Calculated properties

Q: What does r2SCAN+rVV10 give for P-6m2 WC(10-10) on top of C2/c Y2SiO5(10-1) (remark: this method failed a lab check: work of separation)?
A: The work of separation is 0.938 J/m².

Q: What does r2SCAN+rVV10 with HSE06 band edges give for a vertical ScOBr/SnSe2 heterostructure of monolayers (remark: this method failed a lab check: barrier for holes)?
A: The hole barrier from the lower sheet into the upper is 1.61 eV.